First-principles data

With LAK on r2SCAN geometries, we obtain for an O atom (bonded to 2 In and 2 Zn; 2.57 Å from the defect) at an O vacancy holding one H (charge -1; as H on metal; the missing O was bonded to 2 In, 1 Ga and 1 Zn; nearest metals Zn at 1.8 Å, In at 1.8 Å, Ga at 1.9 Å, In at 2.7 Å and Ga at 3.3 Å) in non-crystalline InGaZnO4 formed by cooling at 270 kelvin per picosecond (remark: such values missed their lab check; a learned potential made the glass; it may ionize in a larger cell; metals trap two of the electrons, and in HSE06 such forms are almost never as stable as charge +1; includes a lasting rearrangement of the glass) a quadrupole coupling C_Q of ¹⁷O of 4.43 MHz.